At the r2SCAN on HSE06 geometries level, C on B's site next to Si on B's site in BN [F-43m] (charge +1, spin 1/2, about Cs symmetry) (remark: this charge is never the stable one) shows a net spin on all the B atoms of 0.17 electrons, a net spin on all the C atoms of 0.62 electrons, a net spin on all the N atoms of 0.20 electrons and a net spin on all the Si atoms of 0.01 electrons.
At the r2SCAN+rVV10 level, a shorted capacitor of polar (Pca21) HfO2 (111) between Ru(0001) electrodes (6 cation planes thick, hcp Ru strained to fit the film, abrupt single-domain model, polarization counted from cubic fluorite, with 1/2 H added for each outermost cation at its top interface, polarized toward the top interface) (remark: the same calculation in HSE06 missed its lab check) shows an electron barrier (interface that the polarization points away from) of 2.11 eV, an electron barrier (interface that the polarization points toward) of 2.22 eV, a hole barrier (interface that the polarization points away from) of 2.86 eV and a hole barrier (interface that the polarization points toward) of 2.75 eV.
At the DFT (PBEsol) level, an interstitial iron atom (Fe_i) in MgO [Fm-3m, #225] (charge state +3, 5 unpaired electrons) shows a distance from Fe to O (the 4 nearest O) of 1.82 Å, a stretching force constant between Fe and O (the 4 nearest O) of 16.6 eV/Å², a distance from Fe to Mg (the 4 nearest Mg) of 2.30 Å and a stretching force constant between Fe and Mg (the 4 nearest Mg) of 9.1 eV/Å².
According to DD-r2SCAN, the barium–hydrogen complex (Ba_Hf–H_i) in monoclinic HfO2 [P21/c, #14] (total magnetic moment 1 μB for q = -2 and 0 μB for q = -3) (remark: one charge is never the lowest (negative U)) has a mass-weighted displacement ΔQ between the charge states (-2/-3) of 4.18 amu^½ Å and a largest displacement of an atom between the charge states (-2/-3) of 0.35 Å.